Computed values

DFT-r2SCAN predicts that GeSi7C8 (R3m) (+1.6% biaxial strain in the (0001) plane, other dimensions held) has an average nearest-neighbor distance of 1.899 Å, a minimum distance from Si to its nearest neighbors of 1.889 Å and a longest Si–X distance (X = first-shell neighbor) of 1.921 Å.
DFT-PBE gives PTO (PbTiO₃) (#38) (biaxially strained by +2% in the (001) plane, cell otherwise fixed) an average nearest-neighbor distance of 1.983 Å, a minimum distance from Ti to its nearest neighbors of 1.828 Å and a longest Ti–X distance (X = first-shell neighbor) of 2.023 Å.
DFT-PBEsol gives CGeSi₆ (#6) (biaxially strained by +3% in the (010) plane, cell otherwise fixed) an average nearest-neighbor distance of 2.188 Å, a minimum distance from C to its nearest neighbors of 2.030 Å and a longest C–X distance (X = first-shell neighbor) of 2.150 Å.
PBE+D3(BJ) predicts that ordered GaTe₀.₂₅Se₀.₇₅ (#156) (uniaxial [1-100] strain of +1.5%, laterally clamped) has an average nearest-neighbor distance of 2.497 Å, a minimum distance from Se to its nearest neighbors of 2.510 Å and a longest Se–X distance (X = first-shell neighbor) of 2.523 Å.
DFT-PBEsol predicts that a nanosheet of ordered Ga₀.₅Al₀.₅Te (+0.8% in-plane biaxial strain) has an average nearest-neighbor distance of 2.576 Å, a thickness d from the bottommost to the topmost atom of 5.017 Å, a minimum distance from Al to its nearest neighbors of 2.476 Å and a longest Al–X distance (X = first-shell neighbor) of 2.676 Å.
DFT-PBE gives CsIrLaO₄ (#107) (at the lattice parameters of RbLaIrO₄) an average nearest-neighbor distance of 2.152 Å and a mean Cs-site bond distance (CN = 9) of 2.850 Å.
DFT (LDA) gives a sheet of NbSnS4 an average nearest-neighbor distance of 2.466 Å, a thickness d from the bottommost to the topmost atom of 2.876 Å, an a-axis lattice constant of 3.458 Å, a lattice parameter b of 6.359 Å and a mean Nb-site bond distance (CN = 6) of 2.453 Å.
DFT-PBE predicts that RhCo4Ag (P-6) (+4.5% biaxial strain in the (10-10) plane, other dimensions held) has an average nearest-neighbor distance of 2.559 Å, a minimum distance from Rh to its nearest neighbors of 2.618 Å and a longest Rh–X distance (X = first-shell neighbor) of 2.760 Å.